TaZn (Cmme) was studied in r²SCAN, where its ε$_{2}$^inter(0.5 eV) equals 56, its ε$_{2}$^inter(0.75 eV) equals 49, its ε$_{2}$^inter(1 eV) equals 46, its ε$_{2}$^inter(1.25 eV) equals 30, its ε$_{2}$^inter(1.5 eV) equals 26 and its ε$_{2}$^inter(2 eV) equals 22.

Ga$_{2}$SeS$_{2}$ (Cc) was studied in r2SCAN shifted to the HSE06 gap, where its calculated absorption onset relative to the band gap equals 0.15 eV, its lowest photon energy with direct absorption coefficient α$_{dir}$ ≥ 10 μm⁻¹ equals 3.60 eV, its direct absorption coefficient at 589 nm equals 0.00 per μm and its ideal solar cell efficiency η (thickness L = 0.5 μm, direct absorption) equals 13.7 %.

Within r²SCAN, Sc$_{2}$Ru$_{5}$B$_{4}$ (Pbam) is found to have a volume-normalised absorption cross-section of a small spherical particle in water over 400–700 nm of 7.4 μm²/μm³ and a volume-normalised absorption cross-section of a small spherical particle in water over 700–1350 nm of 2.7 μm²/μm³.

Within r²SCAN, La$_{2}$MnRh$_{2}$ (Immm) is found to have a number of 5d electrons per lanthanum atom in filled states of 2.2, an occupied La 5d band centre relative to E$_{F}$ of -2.25 eV, a number of 4f electrons per lanthanum atom in filled states of 0.2, an occupied La 4f band centre relative to E$_{F}$ of -1.90 eV, a number of 3d electrons per manganese atom in filled states of 5.4 and an occupied Mn 3d band centre relative to E$_{F}$ of -3.14 eV.

ScAsO$_{4}$ (Cmcm) was studied in r²SCAN, where its density of states effective mass for electrons equals 0.86 m_0, its N$_{c}$ at room temperature equals 2e+19 per cm³, its gap to the next-higher conduction band equals 1.15 eV, its hole effective mass m$_{h}$* equals 2.6 m_0, its effective hole mass for density of states calculations equals 4.0 m_0 and its effective valence band density of states (300 K) equals 2e+20 per cm³.

SmAsSe (P4/nmm) was studied in r²SCAN, where its ε$_{2}$^inter(3 eV) equals 3.9 and its ε$_{2}$^inter(5 eV) equals 9.6.

Cr3S4-type Co$_{3}$Se$_{4}$ was studied in r²SCAN, where its α$_{s}$ (opaque sample) equals 50 %, its T$_{vis}$ of a 10 nm film equals 27 %, its width of the hyperbolic region equals 0.00 eV and its mean interband ε″ (800–2500 nm) equals 26.

VW$_{2}$Se$_{2}$S$_{4}$ (P3m1) was studied in HSE06, where its calculated E$_{g}$^dir equals 1.39 eV and its calculated E$_{g}$ (with SOC) equals 0.70 eV.

BaCu$_{2}$O$_{4}$ (I4$_{1}$/a) was studied in r2SCAN shifted to the HSE06 gap, where its calculated absorption onset relative to the band gap equals 0.03 eV, its lowest photon energy with direct absorption coefficient α$_{dir}$ ≥ 10 μm⁻¹ equals 2.30 eV, its direct absorption coefficient at 589 nm equals 0.00 per μm and its ideal solar cell efficiency η (thickness L = 0.5 μm, direct absorption) equals 17.1 %.

Within r2SCAN+rVV10 shifted to the HSE06 gap, CuH$_{10}$As$_{4}$O$_{16}$ (P$\bar{1}$) is found to have a n(0) of 1.62, an electronic contribution to the dielectric constant of 2.63, a 589 nm refractive index of 1.64, a long-wavelength birefringence of 0.063, a birefringence Δn at 589 nm of 0.067 and an Abbe value of 65.

Within r2SCAN+rVV10, C$_{21}$H$_{16}$N$_{2}$ (P$\bar{1}$) is found to have a closest H–N contact distance of 1.01 Å, a closest C–H contact distance of 1.08 Å, a closest C–N contact distance of 1.16 Å and a nearest-neighbour spacing d(C–C) of 1.38 Å.

Within r²SCAN, YPtIn$_{4}$ (Cmcm) is found to have a calculated band-gap energy of 0.00 eV.